α-cristobalite SiO2(101) with 4.9 Si-H per nm² and adsorbed O3, non-dissociative adsorption, θ = 0.61 nm⁻² by ωB97M-V//r²SCAN+rVV10 (remark: not checked against measurements; at best metastable, as a reacted form is lower in r2SCAN+rVV10) -> adsorption energy, negative when adsorption is favourable -0.22 eV
H_i in a-In-Sn-Zn-O (In:Sn:Zn = 4:1:1), realization no. 3 of the 150-atom cell, electron chemical potential at the CBM, atomic reference ½H2 by HSE06 (relaxed in HSE06) (remark: a learned potential made the glass; not checked against measurements) -> E_f at the most stable site (q = +1) -1.68 eV, formation energy E_f at the most favorable site for charge -1, with the -1 state restricted to the hydride 1.03 eV
zb-ZnO:Na,Y with Na on 8.33% and Y on 8.33% of cation sites, fully relaxed Zn40Na4Y4O48 supercell, one special quasi-random structure by DFT-PBEsol (remark: not checked against measurements) -> energy relative to the wurtzite phase 16.0 meV per formula unit
Mg/Ti co-substituted wurtzite AlN with cation-site fractions of 16.7% Mg and 16.7% Ti, (0001)-oriented film at -2% epitaxial strain, biaxial, one Al32Mg8Ti8N48 special quasirandom structure, uniform switching through the hexagonal layered (h-BN-type) phase by HSE06 on r²SCAN+rVV10 geometries -> calculated energy band gap (at the transition state) 1.52 eV
a-GaZnO (Ga:Zn = 1:5), O atom (bonded to 1 Ga and 3 Zn; 2.87 Å from the defect) at an O vacancy (charge 0; the missing O was bonded to 1 Ga and 3 Zn; nearest metals Ga at 1.4 Å, Zn at 1.7 Å, Zn at 2.0 Å, Zn at 2.3 Å and Zn at 3.4 Å) by HSE06 on r²SCAN geometries (remark: such values missed their lab check; a learned potential made the glass) -> ¹⁷O QCC (C_Q) -2.22 MHz
a-InZnO (In:Zn = 1:2), Zn atom (bonded to 5 O at 2.02 to 2.19 Å), defect-free, melt-quenched sample 6 by HSE06 on r²SCAN geometries (remark: such values missed their lab check; a learned potential made the glass) -> ⁶⁷Zn NQCC (C_Q) 20.6 MHz
reaction Ru(cymene)(chd)* → Ru(cyclo[C(CH(CH2)(CH3))CHCHC(CH3)CHCH])(chd)* + H* on Ru(10-15), chd: 1,3-cyclohexadiene, cymene: p-cymene by optB88-vdW//rev-vdW-DF2 (remark: the same calculation in rev-vdW-DF2 missed its lab check; an adsorbate's ring lies on the surface, and has nearly left its metal) -> activation energy from the adsorbed reactant 0.80 eV
Pbcn ZrO2 (011) slab in vacuum (8 cation layers), indexing cell: 5.0 × 5.6 × 5.2 Å, adsorbates: none by r²SCAN+rVV10 (remark: the same calculation in HSE06 missed its lab check; the Pbcn crystal isn't quite a minimum; it may have no barrier to the lower form; only metastable; the k-mesh can miss a band edge) -> depth of the bulk valence band maximum below the average of the two surface vacuum levels 6.38 eV
tetragonal rutile SnO2, Nb_Sn–Zn_Sn center, charge 0, spin 1/2, about Cs symmetry, nucleus: Sn with 6 O at 2.01 to 2.08 Å, 4.7 Å from the atom with the most spin by r²SCAN on HSE06 geometries -> net spin within the atom's Voronoi cell -0.001 electrons
H interstitial near the o-Hf0.5Zr0.5O2(100)/a-SiO2 interface, 1.8 Å from interface 1 in a-SiO2, bonded to 1 O for q = +1 and to 1 Si for q = -1 by DFT-HSE06 (remark: one site in one model; a metastable level; the H stays a proton, with its electrons on the stack's own atoms; its depth differs with its charge; this method missed its lab check; includes rebonding) -> frozen-geometry 0 → +1 transition level above the valence-band top of orthorhombic Hf0.5Zr0.5O2 3.02 eV, E_relax after vertical transition (0 → +1) 2.49 eV, ΔQ (+1/0) 8.3 amu^½ Å
a-InZnO (In:Zn = 2:1), In atom (bonded to 6 O at 2.10 to 2.40 Å), defect-free, melt-quenched sample 5 by HSE06 on r²SCAN geometries (remark: such values missed their lab check, which had only other elements; a learned potential made the glass) -> ¹¹⁵In quadrupolar coupling constant C_Q 122 MHz
amorphous-phase In2O3, O atom (bonded to 4 In; 2.76 Å from the defect) at an O vacancy holding two H (charge 0; as two H on metals; the missing O was bonded to 4 In; nearest metals In at 2.0 Å, In at 2.2 Å, In at 2.3 Å, In at 2.4 Å and In at 3.3 Å) by DFT-r2SCAN (remark: such values missed their lab check; a learned potential made the glass) -> ¹⁷O QCC (C_Q) 1.46 MHz, η (EFG) 0.88
(001) facet of monoclinic HfO2 hydroxylated to 7.6 bridging OH sites per nm², band of the antisymmetric Hf-O stretch of OH bonded to two Hf (mixed with the bend of OH bonded to two Hf; symmetric Hf-O stretch of OH bonded to two Hf; 3 modes per cell) at the reacting site before the step O-H* + MoO2Cl2 → O-MoO2Cl* + HCl, 1.1 nm² supercell by r²SCAN+rVV10 (remark: less sure, as it couples to atoms that were held) -> relative contribution of the named vibration to the band 45 %
Σ13 (320)[001] symmetric tilt grain boundary in fcc Cu, pulled perpendicular to the grain boundary at fixed cross-section and 0 K, 50-site bicrystal cell, 3.6 Å across at minimum, grains 13 Å thick, energy cutoff of 450 eV by DFT-r2SCAN -> σ̄_lat at peak normal stress, tension positive 10.5 GPa, boundary-plane shear stress at maximum normal stress 0.0 GPa
a-GaZnO (Ga:Zn = 5:1), Ga atom (bonded to 4 O at 1.81 to 1.86 Å) (the higher in coupling of 2 such), defect-free, melt-quenched sample 6 by HSE06 on r²SCAN geometries (remark: such values missed their lab check; a learned potential made the glass; the sign means little, as η is near 1) -> nuclear quadrupole coupling constant C_Q of ⁷¹Ga 14.9 MHz
Si, B_Si–Te_Si center, charge 0, spin 1/2, about Cs symmetry, nucleus: Si with 4 Si at 2.36 Å, 8.13 Å from the atom with the most spin by DFT-HSE06 (remark: the cell is far too small for this state; sensitive to the k-mesh; the isotropic part lacks core polarization) -> ²⁹Si isotropic hf coupling (A_xx + A_yy + A_zz)/3 -18.5 MHz, axial component b of the ²⁹Si hyperfine tensor (A∥ = a + 2b) -0.20 MHz